Calculated properties

According to r²SCAN+D3(BJ)-ATM, Hf substituting for Nb in Sr2NbN3 (C2/c) (1 in 4) has a substitution energy E_sub of 1.23 eV.

According to r²SCAN+SOC, Y5P4Sb (R-3m) has a N(E) within ~0.2 eV of E_F of 0.136 states/eV per atom.

At the PBEsol+DMFT level, a neutral vacant Al site in LaMn2Al2C (P4/mmm) (24-atom cell) shows a largest persistent d-electron local moment in the paramagnet of 1.674 μB and a largest instantaneous d-shell magnetic moment of 2.494 μB.

At the vdW-DF-cx+SOC level, B at the Si position (site 1 of 2) in keatite (SiO2) (1 in 12) shows a net magnetic moment of the simulation cell (spin only) of 1 μB, a largest local magnetic moment (spin contribution) of 0.340 μB and a maximum absolute local orbital moment of 0.002 μB.

According to DFT-PBEsol, the (100) facet of Sr2PbGe2 (Cmmm) (8.1 Å film) has a N(E) within ~0.2 eV of E_F of 0.728 states/eV per atom.

At the SevenNet-l3i5 (machine-learned potential) level, BaNi2Zn3 (Cmcm) shows a θ_D from the mean sound velocity of 229.8 K.

At the DFT (LDA) level, a neutral Te antisite on the Se site in a sheet of Te2As2Se (60-atom cell) shows an ionisation energy of 5.01 eV.

According to rev-vdW-DF2, a sheet of HfSSe (C2/c) (2 layers) has an E_vac − E_CBM of 5.27 eV.

At the hybrid DFT (HSE06) level, the (100) facet of Ba2HgSbBi (Cmc2_1) (9.8 Å film) shows a theoretical lowest direct band-gap energy E_dir of 1.264 eV.

At the v2-sregTM level, ZrCrAlC (P-6m2) shows a N(E) within ~0.4 eV of E_F of 0.512 states/eV per atom, a spin polarisation near the Fermi level of 21.60 % and a largest local magnetic moment (spin contribution) of 1.922 μB.

According to DFT-PBEsol, B at the Ge position in GeCu2O4 (C2/c) (1 in 4) (remark: doubtful: it relaxed to a cell whose proportions differ from the given one's by over 8%) has a net magnetic moment of the simulation cell (spin only) of 0.017 μB and a largest local magnetic moment (spin contribution) of 0.452 μB.

At the DFT-PBEsol level, In substituting for Au (site 1 of 3) in Y4Au3Al (Pmm2) (1 in 12) shows a N(E) within ~0.4 eV of E_F of 0.838 states/eV per atom.

At the LAK level, A15 Cr shows a N(E) within ~0.4 eV of E_F of 0.646 states/eV per atom.

According to hybrid DFT (HSE06), Sr2AuAsO6 (C2/m) has a formation energy from the elements of -1.74 eV per atom.

According to DFT-PBEsol, Y2ScC (C2/c) (remark: doubtful: it relaxed to a cell whose proportions differ from the given one's by over 8%) has a cell volume per atom of 22.6 Å^3/atom.

According to hybrid DFT (HSE06), Cd5STe4 (I-4m2) has a theoretical largest energy gap near the Fermi level of 1.420 eV and a theoretical ε(lowest unoccupied) − ε(highest occupied) of 1.420 eV.

According to r²SCAN+rVV10, LaCe3Pt16In4 (P-43m) has a N(E) within ~0.4 eV of E_F of 1.070 states/eV per atom and a ΔE_mix vs. F-43m CePt4In and F-43m LaPt4In of 2.319 meV/atom.

According to DFT-PBEsol, Se at the As position (site 2 of 2) in InGa2P2As (P3m1) (1 in 6) (remark: doubtful) has a substitution energy E_sub of 0.31 eV.

At the PET-OMat-S (machine-learned potential) level, Fe3AlSi2 (P6/mmm) shows a cell volume per atom of 13.5 Å^3/atom.

At the DFT (r2SCAN) level, a neutral Zr antisite on the Mg site in MgZr2Sn (I4/mmm) (36-atom cell, from the pure elements) shows a formation energy of -0.08 eV.

According to HISS, Sb3Se2 (R-3m) has a N(E) within ~0.4 eV of E_F of 0.432 states/eV per atom.

At the hybrid DFT (HSE06) level, FePdTe4 (P2/m) shows a net magnetic moment μ of 0.19 μB/atom.

According to r²SCAN+D3(BJ), the (100) facet of PdAl3 (Pnma) (16.8 Å film) has a surface energy per unit area of 1.79 J m⁻².

According to DFT (r2SCAN), H at the O position (next to 2 Mo and 2 Ni) in Ni2Mo3O8 (P6_3mc) (1 in 16) has a net magnetic moment of the simulation cell (spin only) of 7 μB.

At the DFT (r2SCAN) level, Nb at the Ga position in chalcopyrite CuGaSe2 (1 in 10) shows a substitution energy E_sub of 0.91 eV.

At the hybrid DFT (HSE06) level, P at the Ni position in NiWO4 (P2/c) (1 in 4) (remark: not the ground state) shows a length of lattice vector a of 4.676 Å, a cell length b of 5.660 Å, a unit-cell edge length c of 5.049 Å, an average of the 6 shortest interatomic distances from the doping site of 2.137 Å and a volume change per atom of 3.861 %.

At the HISS level, the (11-20) facet of MgCo4Ga3 (R-3m) (6.1 Å film) (remark: doubtful: it includes the strain energy of another functional's geometry) shows a surface energy per unit area of -0.17 J m⁻².

According to DFT (r2SCAN), P at the C position (site 4 of 5) in Ti3VWC5 (R3m) (1 in 20) has a substitution energy E_sub of 0.90 eV.

At the hybrid DFT (HSE06) level, a neutral vacant P site (site 6 of 7) in InGa2Al4P7 (Imm2) (28-atom cell, from the pure elements) (remark: doubtful: it includes the strain energy of another functional's geometry) shows a formation energy of 3.53 eV.

At the hybrid DFT (HSE06) level, RbScS2 (R-3m) shows a theoretical energy gap of 2.81 eV.

At the PBEsol+DMFT level, perovskite CaFeO3 (Pnma) shows a largest persistent d-electron local moment in the paramagnet of 3.686 μB and a largest instantaneous d-shell magnetic moment of 3.858 μB.

At the r²SCAN-L level, Zn substituting for Al in In3Ga3Al2P8 (P222) (1 in 4) shows a theoretical largest energy gap near the Fermi level of 1.477 eV and a theoretical ε(lowest unoccupied) − ε(highest occupied) of 0.000 eV.